Computed values

r2SCAN run on YWN3 (Pmc21) finished: mh* (∥ c) = 0.76 m0, hole effective mass along [010] = 1.2 m0, m*h,a = 2.3 m0
r2SCAN+rVV10 run on SiH2SeS (#1) finished: m*h,a = 0.26 m0, effective hole mass along a direction 2 degrees from the crystallographic b axis = 1.4 m0